| formula | symmetry | case | theory | result |
|---|---|---|---|---|
| RbPN2 | I-42d, #122 | - | r²SCAN+rVV10 | volume 13 Å³/atom |
| ZnMgO2 | Pmc21, #26 | temperature: 300, bands: hse06, carriers: holes, doping: 19 | strained cells' levels (r²SCAN, without spin-orbit coupling) | holes' deformation potential 1.2 eV |
| CaPbO3 | Cmcm | temperature: 300 | Boltzmann equation in PET-MAD, on a structure that the potential relaxed and DFT didn't | share of the lattice thermal conductivity that is tunnelling between modes at 300 K by the Boltzmann equation in a learned potential 6 %; share of the heat-carrying phonons' scattering that is by four-phonon collisions at 300 K by the Boltzmann equation in a learned potential 9 %; free path beyond which half of the heat is carried at 300 K by the Boltzmann equation in a learned potential 16.7 nm |
| NaAsTe2 | P21, #4 | - | HSE06 with spin-orbit coupling | calculated band gap 1.3 eV |